{"compound": "gas-phase reaction SnH3(NCO) → SnH3 + NCO", "method": "r2SCAN-D4//PBE0-D3(BJ)", "remark": "not checked against measurements", "bond dissociation enthalpy at 298 K [kJ/mol]": 362.7}
{"compound": "a-Al2O3 (7.2 OH/nm²)", "system": "reaction O-[C4H12NSi]* + AlMe2(OiPr) → O-AlMe(OiPr)* + [C4H12NSi]Me (AlMe2(OiPr) = isopropoxodimethylaluminium) at a full inhibitor layer of bis(dimethylamino)dimethylsilane (bound by SiMe2(NMe2)2 + H* → SiC4H12N* + C2H7N; 1.8 per nm²), less one molecule per cell,, simulation cell cross-section 1.11 nm²", "method": "HSE06-D3(BJ)//r2SCAN+rVV10", "remark": "not checked against measurements; one patch of a glass that a learned potential made; other bonds change too; the slab has a lower form", "reaction energy from the separated reactants to the adsorbed products [eV]": -2.05, "overall energy change of reaction from isolated reactants to isolated products [eV]": -1.03}
{"compound": "scandium-doped wurtzite AlN (4.17% of cation sites)", "system": "no applied stress, one SQS realization with cell contents Al46Sc2N48, uniformly poled (one domain)", "method": "hybrid DFT (HSE06)", "piezoelectric constant e33 [C/m²]": 1.63, "piezoelectric constant e31 [C/m²]": -0.62, "piezoelectric constant e15 [C/m²]": -0.32, "effective piezoelectric stress coefficient e31,f of a clamped film [C/m²]": -1.15}
{"compound": "an intermediate of the gas-phase oxygen transfer CoCp(CO) + N2O → CoOCp(CO) + N2", "system": "triplet, with both the old and the new bonds", "method": "ωB97M-V//ωB97X-D3(BJ)", "remark": "not checked against measurements", "enthalpy change from the free reactants at 298 K [kJ/mol]": 41.6}
{"compound": "H3PO4 attack in water that cleaves the Si–N bond at the Si(NH2)-NH corner of a Si4(NH)6 cage (a model of silicon nitride with the other corners H-capped)", "system": "reactants plus 3 explicit H2O, etchant conc. 1 M, direct non-adduct route", "method": "ωB97M-V/C-PCM//B3LYP-D4", "remark": "this method missed its lab check; ωB97M-V's Si-N barriers are far below those from measured etch rates", "Gibbs free energy barrier at 25 °C (largest rise from the reactants or any preceding minimum) [kJ/mol]": 19.7, "log₁₀(k_TST/s⁻¹) per bond (25 °C, [etchant] = 1 M)": 9.3}
{"compound": "gaseous BMe(OiPr)", "system": "name: isopropoxo(methyl)boron", "method": "binary-encounter-Bethe (BEB) theory on Hartree-Fock orbitals with an ωB97M-V threshold", "remark": "not checked against measurements", "ionization rate constant K_iz for Maxwellian electrons at T_e = 2 eV [m³/s]": 5.4e-16, "ionization rate constant K_iz for Maxwellian electrons at T_e = 3 eV [m³/s]": 3.1e-15, "ionization rate constant K_iz for Maxwellian electrons at T_e = 5 eV [m³/s]": 1.7e-14, "ionization rate constant K_iz for Maxwellian electrons at T_e = 10 eV [m³/s]": 9.1e-14}
{"compound": "an O vacancy in a stack of amorphous HfO2 between W(110) electrodes with 6.2 more O per nm²", "system": "5.6 Å from the electrode's outer plane at interface 2, in the amorphous HfO2, at a site bonded to 4 Hf, 8.8×10¹³ per cm²", "method": "hybrid DFT (HSE06)", "remark": "one site in one model; only metastable here", "charge state at the electrode Fermi level [e]": 0.00, "electron transfer to the electrode from the defect (QTAIM/Bader), number of electrons": 0.01, "shortest Hf–Hf interatomic distance across the vacancy [Å]": 3.04}
{"compound": "ZrNiH", "space_group": "Cmcm", "system": "r2SCAN structure, axes a < c < b", "method": "LAK", "a-axis ρ₀λ figure of merit in the constant-mean-free-path approximation [×10⁻¹⁶ Ω m²]": 7.04, "b-axis ρ₀λ figure of merit in the constant-mean-free-path approximation [×10⁻¹⁶ Ω m²]": 33.1, "ρ₀λ product along c (constant mean free path approximation) [×10⁻¹⁶ Ω m²]": 9.14, "resistivity-mean free path product ρλ in the constant-λ approximation (from the orientationally averaged conductivity) [×10⁻¹⁶ Ω m²]": 10.6}
{"compound": "CTa", "space_group": "Fm-3m", "system": "γ-line for a rigid shift of 1/2[1-10] on the (110) plane, stretched by 3% perpendicular to the plane, with the work term for that constant stress included", "method": "DFT (r2SCAN)", "remark": "not checked against measurements", "unstable stacking fault energy γ_usf with relaxation only normal to the slip plane [mJ/m²]": 921, "fractional slip displacement at the energy maximum, relaxed only along the plane normal": 0.28, "peak restoring shear stress from the GSFE curve, normal-only relaxation [GPa]": 19.03}
{"compound": "H migration at Pt(111) (toward the bulk)", "system": "H overlayer of areal density 14.8 nm⁻² (7 atoms per cell), most weakly held atom penetrating from its optimal site no more than 2.15 Å beneath the surface to its optimal site 2.15 to 4.3 Å beneath it, remainder left adsorbed", "method": "r2SCAN+rVV10 on rescaled rev-vdW-DF2 geometries", "remark": "not checked against measurements", "overall activation barrier E_a (not ZPE-corrected) [eV]": 0.21}
{"compound": "clean p(2×2)-reconstructed Si0.5Ge0.5(100) surface with asymmetric dimers", "system": "surface Si atom (bonded to 3 Ge, and to O of the adsorbate; 0.5 Å below the adsorbate-free surface's top heavy atom) beside intact adsorbed hexafluoroacetylacetone (enol), surface concentration Γ = 0.82 nm⁻²", "method": "r2SCAN ΔSCF on r2SCAN+rVV10 geometries", "remark": "its lab check passed, but had no case like this; one random arrangement of the alloy", "Si 2p3/2 binding energy (referenced to the vacuum level of the adsorbate-free surface, calibrated to one measured line) [eV]": 105.01, "silicon 2p3/2 core-electron binding energy shift (ΔCEBE) from the same level in the substrate [eV]": 0.80, "Si 2p3/2 CLS in the initial-state approximation, relative to the substrate peak [eV]": 0.53, "screening component of the substrate-referenced silicon 2p3/2 binding-energy shift [eV]": 0.27}
{"compound": "SBr⁺ + O + 2e⁻ channel in electron ionization of gaseous SOBr", "method": "ωB97M-V//ωB97X-D3(BJ)", "remark": "not checked against measurements", "thermodynamic threshold (T = 0 K) [eV]": 14.02}
{"compound": "the gas-phase reaction MoOCl4 + Si(OCH3)(OSiH3)3 → MoO(CH3O)Cl3 + SiCl(OSiH3)3", "system": "second reactant: a molecular model of a methoxy group; surface modeled: silica", "method": "transition-state theory with Eckart tunneling on r2SCAN-D4//ωB97X-D3(BJ)", "remark": "not checked against measurements", "log10(k_∞/cm³ molecule⁻¹ s⁻¹) at 100 °C": -25.0, "log10(k_∞/cm³ molecule⁻¹ s⁻¹) at 200 °C": -23.4, "log10(k_∞/cm³ molecule⁻¹ s⁻¹) at 300 °C": -22.2, "log10(k_∞/cm³ molecule⁻¹ s⁻¹) at 400 °C": -21.4}
{"compound": "Cu single atom on pristine 1H-phase WSe2 monolayer, free-standing", "method": "rev-vdW-DF2 on r2SCAN+rVV10 geometries", "remark": "not checked against measurements", "cross-layer diffusion barrier starting at the landing site [eV]": 2.35}
{"compound": "bare C54-TiSi2(001)", "system": "MoCl5 adsorbed on a full inhibitor layer of (dimethylamino)trimethylsilane (bound by SiMe3(NMe2) → SiC3H9* + C2H6N*; 1.3 per nm²), less one molecule per cell,, 1.57 nm² cell, gas at 10 Pa", "method": "transition-state theory on optB88-vdW//r2SCAN+rVV10", "remark": "not checked against measurements; the inhibitors move aside, over an unknown barrier; the slab has a lower form; with estimated vibrations", "log₁₀ of the equilibrium fractional surface coverage of the undissociated molecule at 400 °C, reactions excluded": 0.0}
{"compound": "zinc-blende AlP", "space_group": "F-43m", "system": "C on Al's site, charge +1, no free-carrier scattering, 1e20 defects/cm³", "method": "HSE06 (partly with r2SCAN force constants) + T-matrix and Boltzmann transport", "remark": "the same calculation in r2SCAN missed its lab check on dopants that give free carriers", "average phonon-defect scattering rate at 1 THz due to the mass difference only [ns⁻¹]": 0.010, "average phonon-defect scattering rate at 1.5 THz due to the mass difference only [ns⁻¹]": 0.055, "average phonon-defect scattering rate at 2 THz due to the mass difference only [ns⁻¹]": 0.19, "average phonon-defect scattering rate at 3 THz due to the mass difference only [ns⁻¹]": 1.3, "average phonon-defect scattering rate at 4 THz due to the mass difference only [ns⁻¹]": 7.0, "average phonon-defect scattering rate at 6 THz due to the mass difference only [ns⁻¹]": 30}
{"compound": "gaseous CH3CH(CH3)CHC(CH3)CH3", "system": "at 10 Pa with 100 Pa N2 as the bath gas", "method": "unimolecular rate theory on PBE0-D3(BJ)", "remark": "the same calculation in ωB97M-V missed its lab check on main-group rates; faster routes may be missing", "upper-limit log10 k_tot (k_tot in s⁻¹), single-step unimolecular dissociation, all channels, 100 °C": -20.7, "upper-limit log10 k_tot (k_tot in s⁻¹), single-step unimolecular dissociation, all channels, 200 °C": -12.3, "upper-limit log10 k_tot (k_tot in s⁻¹), single-step unimolecular dissociation, all channels, 300 °C": -6.7, "upper-limit log10 k_tot (k_tot in s⁻¹), single-step unimolecular dissociation, all channels, 400 °C": -2.8, "temperature where the upper bound to the summed rate of one-step unimolecular decomposition pathways equals 0.01 s⁻¹ [°C]": 425}
{"compound": "NTi", "space_group": "Fm-3m", "system": "under uniaxial compression along [111], all other stress components relaxed", "method": "DFT (r2SCAN)", "length of the most stretched Ti–N bond at 10% compressive strain [Å]": 2.090, "length of the most stretched Ti–N bond at 12% compressive strain [Å]": 2.088, "length of the most stretched Ti–N bond at 14% compressive strain [Å]": 2.088, "length of the most stretched Ti–N bond at 16% compressive strain [Å]": 2.089, "length of the most stretched Ti–N bond at 18% compressive strain [Å]": 2.092, "length of the most stretched Ti–N bond at 19.3% compressive strain [Å]": 2.096}
{"compound": "freestanding (101)-oriented tetragonal HfO2 (P42/nmc) thin film with a thickness of 6 cation layers", "system": "indexed on a 3.6 × 3.6 × 5.2 Å cell, bare, doped with 1 Y for Hf and 1 interstitial H per 45 Å² cell, dopants in the outermost cation layer", "method": "r2SCAN on r2SCAN+rVV10 geometries", "remark": "not checked against measurements; the doped film is only metastable", "solution energy (taking up bixbyite Y2O3 and H2O and giving off monoclinic HfO2) [eV per Y]": -1.947, "change in E_vac(dopant side) − E_vac(far side) due to doping [eV]": -1.47}
{"compound": "a-InGaZnO4 at a low density of 5.53 g/cm³", "system": "In atom (neighbours O at 2.05, 2.07, 2.18, 2.19 and 2.23 Å; nearest metal In at 3.14 Å; 2.35 Å from the defect) at an O vacancy (charge +2; the missing O was bonded to 3 In; nearest metals In at 2.3 Å, In at 2.4 Å, In at 3.0 Å, Ga at 3.5 Å and In at 3.6 Å)", "method": "DFT (r2SCAN)", "remark": "such values missed their lab check, which had only other elements; a learned potential made the glass; includes a lasting rearrangement of the glass; the sign means little, as η is near 1", "C_Q (e²qQ/h) of ¹¹⁵In [MHz]": -159, "quadrupole asymmetry parameter η": 0.95}
{"compound": "gadolinium-doped wurtzite AlN (33.3% of cation sites)", "system": "(0001) film, -3% biaxial strain, one Al32Gd16N48 SQS, single-domain", "method": "r2SCAN+rVV10", "remark": "not checked against measurements", "piezoelectric constant e33 [C/m²]": 1.01, "piezoelectric constant e31 [C/m²]": -0.89, "piezoelectric constant e15 [C/m²]": -0.82, "effective piezoelectric stress coefficient e31,f of a clamped film [C/m²]": -1.34}
{"compound": "gas-phase dissociation Hf(SiH3)(OMe)3⁻ → Hf(SiH3)(OMe)2 + OCH3⁻", "method": "ωB97M-V//ωB97X-D3(BJ)", "remark": "not checked against measurements; the ion is at best metastable; a dipole-bound anion wouldn't show in this basis", "E_diss at 0 K [eV]": 3.75}
{"compound": "InP", "space_group": "F-43m", "system": "γ-line for a rigid shift of 1/2[1-10] on the (111) plane, shuffle-set slip, in-plane biaxial strain of +2% (positive = tensile)", "method": "LDA on r2SCAN geometries", "remark": "not checked against measurements", "γ_usf, relaxed parallel as well as perpendicular to the slip plane [mJ/m²]": 872}
{"compound": "layer of adsorbed NO on the Si-terminated IrSi(011) slab (axes labelled so that b < a < c)", "system": "cell cross-section 1.57 nm^2", "method": "optB88-vdW//rev-vdW-DF2", "remark": "not checked against measurements; the surface itself rearranges", "adsorption energy per adsorbate averaged over the adlayer, 6.4 per square nanometre, negative if bound [eV]": -1.68, "adsorption energy per adsorbate averaged over the adlayer, 7.6 per square nanometre, negative if bound [eV]": -1.62}
{"compound": "wurtzite GaN co-doped with Ca (8.33% of cation sites) and Zr (8.33% of cation sites)", "system": "zero pressure, one Ga40Ca4Zr4N48 SQS", "method": "hybrid DFT (HSE06)", "remark": "not checked against measurements", "v_L along c at constant D [km s⁻¹]": 7.36}
{"compound": "C2H4* → 2 CH2* on Al-terminated RuAl(100)", "method": "harmonic transition-state theory on RPBE//rev-vdW-DF2", "decadic logarithm of the forward rate coefficient in s⁻¹ at 200 °C": -9.2, "decadic logarithm of the forward rate coefficient in s⁻¹ at 300 °C": -5.2, "decadic logarithm of the forward rate coefficient in s⁻¹ at 400 °C": -2.4, "base-10 logarithm of the per-site reverse rate constant in s⁻¹ at 300 °C and unit coverages": 0.6, "log10 of the probability of reaction per surface impingement from the gas at 300 °C": -17.6}
{"compound": "GaN", "space_group": "P63mc", "system": "yttrium on a gallium site at an I2-type (0001) stacking fault, in the q = 0 charge state", "method": "DFT (r2SCAN)", "yttrium Bader net charge at the nearest site to the fault plane [e]": 1.98, "distance between yttrium and its closest atom, for Y on the site nearest the fault plane [Å]": 2.175, "Bader charge of Y far from the fault [e]": 2.00, "Y nearest-neighbour distance far from the fault plane [Å]": 2.178, "V_rel (far from the fault) [Å³]": 11.5}
{"compound": "monoclinic ZrO2", "space_group": "P21/c", "system": "Ti on Zr's site, charge +2, spin 1, about C1 symmetry, nucleus: Ti with 7 O at 1.89 to 2.17 Å, part of the defect, 2.11 Å from the atom with the most spin", "method": "DD-PBE0 on HSE06 geometries", "remark": "a lower, rearranged state exists", "N↑ − N↓ in the atom's Voronoi cell [electrons]": -0.059}
{"compound": "wurtzite ZnO(0001) hydroxylated with 5.6 bridging OH per nm², after substitution of 3.7 OH per nm² by F", "system": "1.08 nm^2 surface supercell", "method": "r2SCAN+rVV10", "remark": "the polar slab has an unscreened field", "highest occupied energy level in the top half of the slab with respect to vacuum [eV]": -5.94, "LUMO level of the upper half of the slab relative to vacuum [eV]": -4.30}
{"compound": "amorphous phase of In-Ga-Zn-O with 2:2:1 cation stoichiometry", "system": "O atom (neighbours Zn at 1.98 Å (which has 4 O), In at 2.11 Å (5 O), Zn at 2.12 Å (5 O), In at 2.27 Å (6 O)), pristine structure from quench run 4", "method": "r2SCAN ΔSCF", "remark": "not checked against measurements; a learned potential made the glass", "O 1s XPS binding energy shift vs. the mean over O atoms in the defect-free film [eV]": -0.74}
{"compound": "amorphous SiO2 with 4.1 Si-CH3 per nm²", "system": "C atom (in a molecule with no bond to the surface; bonded to 3 H and C; one of 2 alike) of intact adsorbed Hf(MeCp)2Me(OMe), coverage 0.69 per nm²", "method": "r2SCAN ΔSCF on r2SCAN+rVV10 geometries", "remark": "its lab check passed, but had no case like this; one small patch, and a learned potential made the glass", "C 1s binding energy (referenced to the vacuum level of the adsorbate-free surface, calibrated to one measured line) [eV]": 289.62}
{"compound": "Al3Hf", "space_group": "I4/mmm", "system": "interstitial Cl, D022 structure", "method": "LAK + defect scattering theory", "remark": "not checked against measurements; a host atom left its site as it relaxed", "direction-averaged residual resistivity per atomic percent in the dilute limit [μΩ cm per at.%]": 23.7}